Simulation summary

[r2SCAN] orthorhombic Sr2Mo2N5 (Pmm2): nearest-neighbour Mo–N distance = 1.77 Å, nearest-neighbour Sr–N distance = 2.59 Å
[r2SCAN] orthorhombic Sr2NiB10 (Pbam): nearest-neighbour spacing d(B–B) = 1.72 Å, nearest-neighbour Ni–B distance = 2.10 Å, nearest-neighbour Sr–B distance = 2.92 Å
[r2SCAN] ScHfZn (I4mm): nearest-neighbour Hf–Zn distance = 2.90 Å, nearest-neighbour Sc–Zn distance = 2.93 Å
[r2SCAN] tetragonal CaNi4Sn2 (I4/mcm): nearest-neighbour spacing d(Ni–Ni) = 2.51 Å, nearest-neighbour Ni–Sn distance = 2.53 Å, nearest-neighbour Ca–Ni distance = 3.03 Å